DFT results

1. (110) MgRh<sub>2</sub>In surface (space group Fm-3m, No. 225): r2SCAN work function Φ 4.4 eV
2. Ba<sub>2</sub>Hg (space group I4/mmm, No. 139): r2SCAN+rVV10 energy barrier for interlayer sliding 6.69 meV/Å², interlayer sliding barrier (at the harder gap if there are two) 6.69 meV/Å²